Calculated properties

We ran r2SCAN on Pb3Ti2SnO9 in P4mm and found that its CBM effective mass is 0.84 m_e.

We ran PBE on YScAl2N4 in Pmm2 and found that its CBM effective mass is 0.36 m_e.

We ran r2SCAN on HgZnS2 in P63mc and found that its CBM effective mass is 0.10 m_e.

When Pb2MgMoO6 in I4/m (-1% biaxial strain in the (001) plane) is calculated with PBE, the CBM effective mass is 1.02 m_e.